The reaction O-H* + Ru(chd)(CO)3 → O-Ru(CO)3(chd·H)* (Ru(chd)(CO)3 = tricarbonyl(1,3-cyclohexadiene)ruthenium) on hydroxylated monoclinic ZrO2(-111) with 4.5 bridging OH nm⁻² (supercell area of 1.33 nm²) was studied in r2SCAN+rVV10, where its Bader charge on the reacting O atom in the transition state equals -1.25 e, its Bader charge on the reacting H atom in the transition state equals 0.17 e, its Bader charge on the reacting Ru atom in the transition state equals 0.97 e and its Bader charge on the reacting C atom in the transition state equals -0.14 e. Within RPBE//rev-vdW-DF2, the reaction Al(CH3)* → Al* + CH3* on Al/Rh-terminated RhAl(110) (remark: this method puts whole depositions too far uphill) is found to have a reaction energy at infinite separation of the adsorbed species of 1.29 eV. Within scalar-relativistic r2SCAN, an isolated neutral Cr–Pb atom pair (lowest-energy state found, with respect to the isolated atoms) (remark: not checked against measurements; lacks spin-orbit coupling, which matters here) is found to have an interaction potential at an internuclear distance of 1 Å of 191.1 eV, an interaction potential at an internuclear distance of 1.1 Å of 127.7 eV, an interaction potential at an internuclear distance of 1.2 Å of 85.90 eV, an interaction potential at an internuclear distance of 1.3 Å of 57.48 eV, an interaction potential at an internuclear distance of 1.4 Å of 38.16 eV and an interaction potential at an internuclear distance of 1.5 Å of 24.90 eV. Within rev-vdW-DF2, Mo(CH3)Cl2* dissociation into MoCl2* and CH3* on Mo(110) (remark: this method puts whole depositions too far uphill) is found to have a reaction energy at infinite separation of the adsorbed species of -0.78 eV.